First-principles data

We ran DFT (r2SCAN) on trigonal CsRbCrO4 (P3m1) and found that its mass of O2 liberated in step 1 per unit mass of starting material is 2.0 %.
When Rb5TlO4 (Pmmn) is calculated with DFT (r2SCAN), the mass of O2 liberated in step 1 per unit mass of starting material is 2.3 %.
When orthorhombic RaBaPb2O6 (Imm2) is calculated with DFT (r2SCAN), the mass of O2 liberated in step 1 per unit mass of starting material is 0.9 %.
When monoclinic Rb3MnO4 (P21/m) is calculated with a search for the first decomposition (r²SCAN+U), in part estimated by learned potentials, the mass of O2 liberated in step 1 per unit mass of starting material is 4.3 %.
We ran DFT (r2SCAN) on monoclinic K2CrO4 (C2/m) and found that its mass of O2 liberated in step 1 per unit mass of starting material is 7.2 %.
When triclinic KNa3FeO5 (P-1) is calculated with r²SCAN+U, the mass of O2 liberated in step 1 per unit mass of starting material is 4.9 %.
We ran DFT (r2SCAN) on orthorhombic RbNaO2 (Pmmn) and found that its mass of O2 liberated in step 1 per unit mass of starting material is 5.7 %.
We ran DFT (r2SCAN) on tetragonal Ba2La2Ag3O8 (I4/mmm) and found that its mass of O2 liberated in step 1 per unit mass of starting material is 1.6 %.